Compound	Symmetry	System	Functional	Remark	Result
a free-standing (0001) film of 6 cation layers cut from wurtzite (P63mc) ZnO	-	2×2 cell, with 3 × (OH⁻ added on the positive face and H⁺ added on the negative face) per 36 Å² cell	r2SCAN+rVV10	not checked against measurements	polar displacement in the film's middle as a share of the bulk's (along the bulk's direction) 115 %; polar displacement of the cations relative to the anions in the film's middle (in-plane magnitude) 0.000 Å; polar displacement of the cations relative to the anions in the film's middle (toward the positive face) 0.718 Å
amorphous gallium-zinc oxide (2:1 Ga:Zn)	-	O atom (neighbours Ga at 1.83 Å (which has 4 O), Ga at 1.84 Å (4 O), Zn at 1.94 Å (4 O); 2.25 Å from the defect) at an O vacancy (charge 0; the missing O was bonded to 2 Ga and 1 Zn; nearest metals Ga at 1.4 Å, Ga at 1.7 Å, Zn at 2.3 Å, Ga at 3.1 Å and Ga at 3.1 Å)	LAK on r2SCAN geometries	such values missed their lab check; a learned potential made the glass	quadrupole coupling C_Q of ¹⁷O 5.24 MHz; field-gradient asymmetry η 0.49
a Si dangling bond (backed by two O and one Si) near the interface of SiO2 on Si(111)	-	1.4 Å into the amorphous SiO2 from interface 1, total charge +1, reaction: Si-H + H in a bond of the channel → bare Si + H2	HISS	one path at one site in one model; the same calculation in HSE06 missed its lab check	reverse barrier 1.23 eV
AlH3(N(CH3)3) adsorbate on the Al,Rh-terminated RhAl(110) slab bearing 3.0 preadsorbed PF3 per nm²	-	surface cell area 1.01 nm²	RPBE//rev-vdW-DF2	the same calculation in rev-vdW-DF2 missed its lab check on clean surfaces	adsorption energy (negative if bound) -1.72 eV
reaction MoO2(acac)2(g) + 11/3 O3(g) → Mo(s) + 10 CO(g) + 7 H2O(g)	-	acac: acetylacetonate	optB88-vdW//rev-vdW-DF2	this method missed its lab check, putting depositions too far uphill	electronic reaction energy -14.55 eV; reaction free energy with each gas at 1 bar (200 °C) -24.32 eV; reaction free energy with each gas at 1 bar (300 °C) -26.23 eV; reaction free energy with each gas at 1 bar (400 °C) -28.11 eV
GaN(0001) surface with 3/4 of the topmost Ga atoms terminated by NH2 and the remaining 1/4 by NH3	-	C atom (in C5HF6O2, which has no bond to the surface; bonded to O and 2 C; one of 2 alike) of reacted hexafluoroacetylacetone (enol) (split into C5HF6O2 (with no bond to the surface) and H (on N)), adsorbate coverage of 0.95 per nm²	PBEsol ΔSCF on r2SCAN+rVV10 geometries	not checked against measurements; the slab has an unscreened polarization field; other products may be lower	core-level C 1s binding-energy shift (relative to C bonded to O and 2 C in gaseous Hhfac, a mean over 2 such atoms) -3.28 eV
amorphous Ga-Zn oxide (Ga:Zn = 1:1)	-	O atom (bonded to 2 Ga and 1 Zn; 3.10 Å from the defect) (the lower in coupling of 2 such) at an O vacancy (charge 0; the missing O was bonded to 1 Ga and 3 Zn; nearest metals Zn at 1.4 Å, Zn at 1.8 Å, Zn at 2.1 Å, Ga at 2.2 Å and Ga at 3.5 Å)	HSE06 on r2SCAN geometries	such values missed their lab check; a learned potential made the glass; the sign means little, as η is near 1	quadrupole coupling C_Q of ¹⁷O 5.45 MHz
isolated W_ad on Ti(0001) (biaxial tension, ε = 1.5%)	-	-	DFT (PBEsol)	functionals disagree on its spin	distance to the nearest Ti atom (at the easiest hop's saddle) 2.30 Å; height above the clean surface's outermost atom (at the easiest hop's saddle) 1.50 Å; magnitude of its Hirshfeld spin moment (at the easiest hop's saddle) 0.01 μB
HfCp(NMe2)3 adsorbed on Si(100)-(2×1), with one NH2 and one H on each dimer, and every NH2 on the same side of the row	-	0.85 intact molecules per nm²	r2SCAN+rVV10	not checked against measurements	adsorption energy (negative if bound) -0.77 eV
a-Al2O3 (7.2 OH/nm²)	-	intact adsorbed tricarbonyl(1,3-cyclohexadiene)ruthenium, adsorbate coverage of 0.90 per nm²	r2SCAN on r2SCAN+rVV10 geometries	one small patch, and a learned potential made the glass; the surface is metastable, as it has a lower form	shift of the vacuum level by the adsorbate (relative to the adsorbate-free surface) -0.45 eV
OsAl	Pm-3m, no. 221	rhodium incorporated on the aluminum sublattice	PBEsol on r2SCAN geometries	not checked against measurements	solution energy (against bulk Rh and bulk Al) 1.91 eV
atomic H adsorbed on Ru(0001) precovered with 1.9 hfac per nm²	-	1.59 nm² cell, hfac: hexafluoroacetylacetonate	rev-vdW-DF2	-	net Bader charge on the adsorbate -0.23 e; work function change on adsorption -0.01 eV; highest harmonic wavenumber of the adsorbate 1110 cm-1